CuRhF₆ [#148] was studied in HSE06, where its magnetization M equals 0.25 μB per atom. Within GW (G0W0@r2SCAN), Fe2P2O7 [C2/m] (-0.5% uniaxial strain along [010]) (remark: doubtful: this method may have relaxed the cell to another structure than the given one) is found to have a calculated energy band gap of 2.72 eV. ordered Ga₀.₅Al₀.₅S [#187] was studied in PET-OMAD-S+D3(BJ) (machine-learned potential), where its formation energy per atom equals -0.82 eV atom⁻¹. Within WC, Ir2ZnAl [P42/mmc] (remark: doubtful) is found to have a N(E) within ~0.4 eV of E_F of 0.297 states/eV per atom. Within PBEsol, Ba₂Ag₄Sn₃P [#115] (under +4.5% shear between [110] and [001]) is found to have a N(E) within ~0.2 eV of E_F of 0.448 states/eV per atom, a strain energy of 3.102 meV atom⁻¹ and a shearing stress of 0.979 GPa. Within r2SCANh, Sn₃HfSSe₇ [#8] is found to have a calculated lowest direct bandgap of 1.148 eV. Within AM05, TiNbSb [#129] is found to have a N(E) within ~0.2 eV of E_F of 0.613 states/eV per atom. MgZn₄Se₂Te₃ [#160] (-1% axial strain in the [112̄0] direction) was studied in r2SCAN, where its CBM effective mass equals 0.14 m₀.